A Zn atom (bonded to 4 O; 3.96 Å from the defect) at an O vacancy holding one H (charge +1; as H on metal; the missing O was bonded to 1 In, 1 Ga and 1 Zn; nearest metals Ga at 2.0 Å, Zn at 2.0 Å, In at 2.5 Å, Zn at 3.2 Å and In at 3.4 Å) in amorphous InGaZnO4 was studied in LAK on r2SCAN geometries (remark: such values missed their lab check; a learned potential made the glass; the sign means little, as η is near 1), where its C_Q(⁶⁷Zn) equals -20.9 MHz.